Simulation summary

Mo(c-C(CH2)CHCHCHCHCH)* → Mo* + c-C(CH2)CHCHCHCHCH* on Mo(110) by rev-vdW-DF2 -> breaking Mo-C bond distance at the TS 2.97 angstrom, ν_imag of the transition state (magnitude, slab frozen) 78 cm^-1, net adsorbate charge at the transition state from Bader analysis -1.40 e, zero-point vibrational energy correction to the forward reaction barrier -0.01 eV